DFT results

ωB97M-V//r2SCAN+rVV10 with a CCSD(T) cluster correction gives the etch step (*Si)3SiH + H2O(g) + H2O(g) → (*Si)3Si(OH) + H2(g) + H2O(g) (H2O replacing H, with a second H2O as the proton's relay) on Si(111), with one H on each top Si atom (1.15 nm² cell) (remark: r2SCAN+rVV10 missed its lab check on barriers) an activation barrier (from the adsorbed state) of 1.57 eV, a transition-state energy (relative to the separated reactants) of 1.12 eV, a reverse barrier (from the adsorbed products) of 1.97 eV and an overall barrier (largest rise from any state to a later one, desorption included) of 1.57 eV.
r2SCAN + Boltzmann transport with a constant mean free path predicts that Rh5Ca2B4 in Fmmm (relaxed using the r2SCAN functional, a the shortest axis and c the longest) (remark: not checked against measurements) has a transverse orbital magnetoresistance Δρ/ρ (averaged over three axes, with field times mean free path at 100 T nm) of 1.6 %, a transverse orbital magnetoresistance Δρ/ρ (averaged over three axes, with field times mean free path at 1000 T nm) of 38 %, a longitudinal orbital magnetoresistance Δρ/ρ (averaged over three axes, with field times mean free path at 100 T nm) of 0.83 % and a longitudinal orbital magnetoresistance Δρ/ρ (averaged over three axes, with field times mean free path at 1000 T nm) of 18 %.